Calculated properties

| formula | case | functional | remark | ΔEf [eV/atom] |
|---|---|---|---|---|
| Zr3SeS5 | sheet | r²SCAN | doubtful: it includes the strain energy of another functional's geometry | -1.74 |